First-principles data

Within LAK on r2SCAN+rVV10 geometries, V-doped 2H-WS2 (P63/mmc) with 3.12% of W sites substituted (5.7×10²⁰ cm⁻³) (bulk layered host at its undoped r2SCAN+rVV10 lattice constants, regularly spaced neutral dopants, without spin-orbit effects) (remark: the same calculation in HSE06 missed its lab check) is found to have an optical effective mass of holes m*_opt of 0.766 m_e and a ħω_p of 1.02 eV.
Within HSE06 hybrid DFT, a substitutional Ag atom (Ag_Si) in diamond cubic silicon (charge +1, spin 1, about Cs symmetry, nucleus: Si with 4 Si at 2.35 to 2.38 Å, 6.75 Å from the atom with the most spin, mean of 2 alike) (remark: the ground state is unsure) is found to have a spin density integrated over the atom's Voronoi cell of 0.022 electrons, an integrated s spin density inside the atomic PAW sphere of 0.002 electrons, an atomic p spin population ρp (PAW sphere) of 0.009 electrons and a d-orbital spin population in the atom's PAW sphere of 0.001 electrons.
near-interface C_O after H addition in a stack of amorphous Al2O3 on (001)-oriented bixbyite In2O3 (located in bixbyite-type In2O3 at a distance of 2.5 Å from interface 1) was studied in HISS (remark: one site in one model; includes a wider rearrangement of the stack; the passivant doesn't stay bonded at the defect; its depth differs with its charge; not checked against measurements), where its H binding energy at fixed charge state q = +4 (free-atom reference, positive = bound) equals 1.49 eV and its H binding energy at fixed charge state q = +3 (free-atom reference, positive = bound) equals 4.29 eV.
Co on Zr's site in monoclinic ZrO2 [P21/c] (charge +2, spin 5/2, about C1 symmetry, nucleus: O with 1 Co at 1.73 Å and 2 Zr at 2.26 Å, 1.73 Å from the atom with the most spin) was studied in r2SCAN on HSE06 geometries (remark: a lower, rearranged state exists; the ground state is unsure), where its oxygen-17 quadrupole coupling constant (QCC) equals -3.34 MHz and its spin density integrated over the atom's Voronoi cell equals 0.390 electrons.
An H atom (neighbours Zn at 1.73 Å (which has 4 O), In at 1.99 Å (4 O); nearest O at 2.51 and 2.57 Å) at interstitial H (charge -1; as H on metal; nearest metals Zn at 1.7 Å, In at 2.0 Å, Ga at 3.0 Å, In at 3.3 Å and Zn at 3.4 Å) in amorphous multicomponent oxide with In, Ga and Zn cations in a mole ratio of 3:2:1 was studied in LAK on r2SCAN geometries (remark: such values missed their lab check, which had only other elements; a learned potential made the glass; usually not the lowest form at this charge; includes a lasting rearrangement of the glass), where its C_Q (e²qQ/h) of ²H equals 0.065 MHz and its asymmetry ηQ of the quadrupole coupling tensor equals 0.05.
Within ωB97M-V/SMD//B3LYP-D4, the reaction SiF3-OSn(OH)3 + HF (aqueous Si–O cleavage, Sn silicate cluster model) (explicit solvation by 3 further H2O, 1 mol dm⁻³ etchant, by an associative mechanism) (remark: this method missed its lab check; includes the metal's uptake of water; the metal may hold too few waters; forms with a further bridge, which can be much lower, were left out) is found to have an electronic energy ΔE of the prereaction complex referenced to the free reactants of -110.6 kJ/mol, an Eel(TS1) − Eel(separated reactants) for Si–F bond formation with H transfer of -103.0 kJ/mol, a ΔEel (separated reactants → INT1 adduct) of -135.0 kJ/mol, an electronic energy of the transition state involving 2 hydrogen transfers (TS2) referenced to the infinitely separated reactants of -98.9 kJ/mol, an Eel(INT2, adduct) − Eel(separated reactants) of -121.6 kJ/mol and an electronic energy of transition state 3, where the silicon–oxygen bond forms, relative to infinitely separated reactants of -108.3 kJ/mol.
The band of the symmetric Hf-F stretch of F bonded to two Hf (mixed with the Hf-F stretch of F bonded to Hf and Mo; one mode per cell) at the reacting site after the step MoF6 → MoF5* + F* on bare monoclinic HfO2(-111) (1.3 nm² cell) was studied in r2SCAN+rVV10 (remark: other bonds also changed, which the equation doesn't show; the product may have lower forms), where its average length of the bonds undergoing the stretching vibration equals 2.122 angstrom and its Cartesian IFC between the bonded atoms in the bond direction equals 5.2 eV/Å².
V_As near the interface of coherently strained In0.5Ga0.5As on InP(001) (3.7 Å into In0.5Ga0.5As from interface no. 1, site having 2 Ga and 2 In atoms as bonding partners) was studied in TASK (remark: one site in one model; the defect moves or rebonds away from this site; not converged with the cell's size; the same calculation in HSE06 missed its lab check), where its effective correlation energy U_eff at charge state -2 equals -0.23 eV.
Within r2SCAN meta-GGA, an O atom (bonded to 3 In and 1 Zn; 2.83 Å from the defect) at an O vacancy (charge +2; the missing O was bonded to 2 In, 1 Ga and 1 Zn; nearest metals Zn at 2.3 Å, Ga at 2.3 Å, In at 2.4 Å, In at 2.4 Å and Zn at 3.7 Å) in amorphous InGaZnO4 (cooled at 3 K/ps) (remark: not checked against measurements; a learned potential made the glass; without the cell's charged background, about 0.2 eV higher per unit of positive charge; with the core hole its sign may differ) is found to have an initial-state contribution to the O 1s binding energy shift from the average over O atoms in the defect-free film of -0.14 eV and an O 1s BE shift (initial state only, same atom, defective minus pristine) of 0.28 eV.
A S-for-C substitution paired with a B-for-Si substitution (S_C–B_Si) in 4H-silicon carbide [P6_3mc] (4H polytype, charge 0, spin 1/2, on the hexagonal site of C and the hexagonal site of Si, about Cs symmetry, nucleus: Si with 4 C at 1.88 to 1.89 Å, 5.65 Å from the atom with the most spin) was studied in HSE06 hybrid DFT (remark: the cell is far too small for this state; sensitive to the k-mesh), where its spin density integrated over the atom's Voronoi cell equals 0.013 electrons, its integrated s spin density inside the atomic PAW sphere equals 0.003 electrons, its atomic p spin population ρp (PAW sphere) equals 0.002 electrons and its d-orbital spin population in the atom's PAW sphere equals 0.001 electrons.
the reaction AlH(CH3)2* → AlH(CH3)* + CH3* on Al-terminated RuAl(100) precovered with 1.9 dmbd per nm² (1.61 nm² cell, dmbd: 2,3-dimethylbutadiene) was studied in r2SCAN+rVV10//rev-vdW-DF2 (remark: the same calculation in rev-vdW-DF2 missed its lab check on clean surfaces' barriers), where its intrinsic activation energy of the surface step, from the adsorbed reactant equals 0.88 eV and its energy of the activated complex relative to the reactant in the gas phase equals -1.14 eV.
Within harmonic transition-state theory on rev-vdW-DF2, transfer of the cyclo-CH2CHCHCHCHCH ligand from the Rh adatom of Rh(cyclo-CH2CHCHCHCHCH)* to the Rh(100) surface (remark: this method missed its lab check on barriers) is found to have a log10 of the reverse rate coefficient in s⁻¹ per surface site at 300 °C, for unit coverages of the reacting species of 8.4.
Within r2SCAN meta-GGA, a V_N–2H complex near the interface of Si3N4 on the polar Al0.25Ga0.75N faces (cation-polar (0001) Al0.25Ga0.75N/Si3N4 interface #1, site 1.4 Å into Al0.25Ga0.75N) (remark: one site in one model; its depth differs with its charge; this method missed its lab check) is found to have a relaxed N-H bond length, charge +1 of 1.032 angstrom, a nitrogen–hydrogen harmonic stretching wavenumber, charge state +1 of 3179 cm^-1, an anharmonic N-H stretch wavenumber, charge state +1 of 2943 cm^-1, a harmonic N–deuterium stretch wavenumber, q = +1 of 2323 cm^-1 and a ν_anh(N-D), charge +1 of 2197 cm^-1.
Within HSE06 hybrid DFT, a Zn-for-Ga substitution paired with a Mg-for-Ga substitution (Zn_Ga–Mg_Ga) in beta-gallium oxide [C2/m] (charge -1, spin 1/2, on the Ga site with 4 O at a mean 1.84 Å and the Ga site with 6 O at a mean 2.00 Å, about C1 symmetry, nucleus: Ga with 6 O at 1.94 to 2.10 Å, 3.4 Å from the atom with the most spin) (remark: the isotropic part lacks core polarization) is found to have an A_iso(⁶⁹Ga) of -10.8 MHz and an anisotropic part (A∥ − a_iso)/2 of the ⁶⁹Ga hyperfine interaction of 0.40 MHz.
An In atom (bonded to 5 O at 2.05 to 2.52 Å) in amorphous In-Ga-Zn oxide (In:Ga:Zn = 2:1:3) (defect-free, quenched sample 5) was studied in LAK on r2SCAN geometries (remark: such values missed their lab check, which had only other elements; a learned potential made the glass; the sign means little, as η is near 1), where its C_Q (e²qQ/h) of ¹¹⁵In equals 209 MHz.
Within r2SCAN meta-GGA, a Ga atom (bonded to 4 O; 2.87 Å from the defect) at interstitial H (charge -1; as H on metal; nearest metals In at 1.9 Å, In at 2.0 Å, Zn at 2.7 Å, Ga at 2.9 Å and In at 3.4 Å) in amorphous multicomponent oxide with In, Ga and Zn cations in a mole ratio of 3:1:1 (remark: such values missed their lab check; a learned potential made the glass; usually not the lowest form at this charge) is found to have a ⁷¹Ga quadrupole coupling constant (C_Q) of -19.7 MHz and an asymmetry ηQ of the quadrupole coupling tensor of 0.75.
Hf-N scission by H3PO4 at an oxidized Hf nitride surface (aqueous, cluster model HfF3-NHHf(OH)3) (3 added explicit waters, c(etchant) = 1 mol/L, via initial addition of the new group to the metal) was studied in PBE0-D3(BJ)/SMD//B3LYP-D4 (remark: this method missed its lab check; the metal has fewer neighbors than in many solids, so may react far more easily than its film; the metal may hold too few waters; ωB97M-V's barriers on metals are below measured ones; forms with a further bridge, which can be much lower, were left out), where its Gibbs free energy barrier at 25 °C (largest rise from the reactants or any preceding minimum) equals 63.9 kJ/mol and its decadic logarithm of the Eyring–Polanyi rate per bond in s⁻¹ at 25 °C with etchant at 1 mol dm⁻³ equals 1.6.
Si on the Hf site paired with a B-for-Si substitution (Si_Hf–B_Si) in hafnon (hafnium silicate) (charge 0, spin 1/2, about C1 symmetry, nucleus: O with 1 Si at 1.68 Å and 1 Hf at 2.49 Å, with the most spin) was studied in r2SCAN on HSE06 geometries (remark: a lower, rearranged state exists; the sign means little, as η is near 1), where its oxygen-17 quadrupole coupling constant (QCC) equals 10.8 MHz.
Within r2SCAN+rVV10, a BaTiO3(001) thin-film capacitor (polar tetragonal P4mm phase) with O-terminated IrO2(110) electrodes at zero bias (short circuit) (11 cation planes thick, ending in BaO, rutile IrO2 strained to fit the film, single domain, polarity named as it started) (remark: not checked against measurements) is found to have a mean cation–anion relative polar displacement along the plane normal in the bulk of 0.14 angstrom.
Within LAK on r2SCAN geometries, a Ga atom (bonded to 4 O; 2.69 Å from the defect) at an O vacancy holding one H (charge -1; as H on metal; the missing O was bonded to 2 Ga and 1 Zn; nearest metals Ga at 1.5 Å, Ga at 1.5 Å, Zn at 2.1 Å, Zn at 3.5 Å and Zn at 3.6 Å) in amorphous In-Ga-Zn oxide (In:Ga:Zn = 1:4:1) (remark: such values missed their lab check; a learned potential made the glass; metals trap two of the electrons, and in HSE06 such forms are almost never as stable as charge +1) is found to have a ⁷¹Ga quadrupole coupling constant (C_Q) of 21.8 MHz.
Within r2SCAN meta-GGA, Zn migration by the vacancy mechanism in Os [P63/mmc] (on Os's site, paired with a vacancy of Os) (remark: not checked against measurements) is found to have a migration energy in the (001) plane of 3.02 eV, an upper bound on the migration barrier for three-dimensional diffusion of 3.10 eV, an E_saddle,max (solute hops) − E_min (solute–vacancy pair) of 0.94 eV and a solute–vacancy binding energy (positive = attractive) of 0.44 eV.
An O atom (in C5CrO5; bonded to C; 5.1 Å above the adsorbate-free surface's top heavy atom) of the adsorbed product of the step Cr(CO)6 → Cr(CO)5* + CO on β-Si3N4(0001) with 6.0 NH2 and 6.0 NH per nm² (coverage 0.67 per nm²) was studied in PBEsol ΔSCF on r2SCAN+rVV10 geometries (remark: not checked against measurements; the product may have lower forms), where its O 1s binding energy shift relative to O bonded to C in gas-phase Cr(CO)6 equals -3.10 eV.
Within r2SCAN meta-GGA, a Cr interstitial (Cr_i) in zinc-blende ZnS (remark: a lower state may be missing) is found to have a no. of unpaired electrons for defect charge +3 of 3, a no. of unpaired electrons for defect charge +2 of 4, a no. of unpaired electrons for defect charge +1 of 5, a no. of unpaired electrons for defect charge 0 of 4, a local magnetic moment on the Cr atom in charge state +3, within its PAW sphere of 2.82 μ_B and a local magnetic moment on the Cr atom in charge state +2, within its PAW sphere of 3.33 μ_B.
Within HSE06-D3(BJ)//r2SCAN+rVV10, the reaction O-Ta(NtBu)(NEt2)2* + H2O → O-Ta(NtBu)(NEt2)(OH)* + HNEt2 (co-reactant's ligand exchange; following O-H* + Ta(NtBu)(NEt2)3 → O-Ta(NtBu)(NEt2)2* + HNEt2; the grafted Ta is bonded to one O and two OH of the surface) on hydroxylated α-Al2O3(0001) (15.3 bridging OH nm⁻²) (computational cell spanning 1.37 nm^2) (remark: not checked against measurements; includes a rearrangement of the surface) is found to have an energy of adsorption of the unreacted species (exothermic taken as negative) of -0.74 eV.
Within HSE06 ΔSCF on r2SCAN+rVV10 geometries, a C atom (bonded to 3 H and N; C-N 1.47 Å; one of 2 alike) of intact adsorbed HfCp(NMe2)3 on hydroxylated wurtzite ZnO(0001) (5.6 bridging OH/nm²) (0.92 nm⁻² coverage) (remark: not checked against measurements; the slab has an unscreened polarization field; partly dissociated, with a bond stretched by over 18%; a bond of the surface opens) is found to have a C 1s binding energy shift vs. C bound to 3 H and N in HfCp(NMe2)3 vapor of -2.57 eV.
aqueous acid attack by H3O⁺ on cluster-modeled low-k organosilicate (Si(CH3)(OH)2-OSiH3) with hydrolytic Si-O bond rupture (explicit solvation by 4 further H2O, 1 mol dm⁻³ etchant, by an associative mechanism) was studied in r2SCAN-D4/SMD//B3LYP-D4 (remark: this method missed its lab check; probably too high, as the hydronium must stay beside the bond), where its free energy of the pre-reaction complex with respect to the isolated reactants at 25 °C equals 15.8 kJ/mol, its free energy of the adduct intermediate relative to the isolated reactants at 25 °C equals 79.0 kJ/mol, its ΔG(TS2, Si–O cleavage + H transfer) vs. separated reactants at 25 °C equals 78.0 kJ/mol and its G(product complex) − G(separated reactants) at 25 °C equals 36.5 kJ/mol.
A Ni-for-Ga substitution (Ni_Ga) in Ga7AlAs8 [F-43m] (ordered alloy, Wyckoff position 4a, coordinated by 4 As at an average distance of 2.46 Å) was studied in HSE06 hybrid DFT (remark: this method missed its lab check), where its highest stable charge state equals 0.00 e.
an interfacial Si dangling bond with two Si and one Ge neighbours at HfO2/SiO2 on Si0.75Ge0.25(001) coherently strained to Si (0.4 Å into the Si0.75Ge0.25 from interface 1, the upper (001) face of Si0.75Ge0.25 against SiO2, total charge -1, reaction: Si-H + H in a bond of the channel → bare Si + H2) was studied in r2SCAN + transition-state theory with a kT/h prefactor (remark: one path at one site in one model; the bonds that change differ from those named; the same calculation in HSE06 missed its lab check), where its log10 kf (kf in s⁻¹, ZPE-corrected) at 125 °C equals 2.3, its log10 kf (kf in s⁻¹, ZPE-corrected) at 400 °C equals 6.9, its zero-point-corrected log10 of the reverse reaction rate in s⁻¹ at 125 °C equals -2.1 and its zero-point-corrected log10 of the reverse reaction rate in s⁻¹ at 400 °C equals 4.2.
A Se-for-P substitution paired with a Cd-for-In substitution (Se_P–Cd_In) in ZB indium phosphide (charge 0, atom: Cd with 3 P at 2.52 Å and 1 Se at 2.77 Å, part of the defect) was studied in PBEsol ΔSCF on r2SCAN geometries (remark: such values missed their lab check, which had only other elements; one k-point can split like atoms by about 0.3 eV), where its Cd 3d core-level shift with respect to Cd_In in the -1 charge state equals 0.46 eV.
monoclinic (P21/c) HfO2 with Mg on 6.25% of the cation sites and Ta on 12.5% of the cation sites (stress-free, one quasi-random Hf26Ta4Mg2O64 cell) was studied in DFT-LDA (remark: not checked against measurements), where its E − E_Pca2_1 equals -61.7 meV per formula unit.
zinc and silicon co-doped Al0.67Sc0.33N, hexagonal BN-like polymorph with planarity enforced, 8.33% and 8.33% of cation sites respectively (zero pressure, one Al24Sc16Si4Zn4N48 SQS) was studied in r2SCAN meta-GGA (remark: not checked against measurements), where its lattice constant a equals 3.433 angstrom and its c lattice parameter equals 4.310 angstrom.
Within r2SCAN with semicore states, an O atom (bonded to 3 Ga at 1.87 to 2.15 Å) in a-GaZnO (Ga:Zn = 2:1) (pristine, quenched model 5) (remark: such values missed their lab check; a learned potential made the glass) is found to have an oxygen-17 quadrupolar coupling C_Q of 4.34 MHz.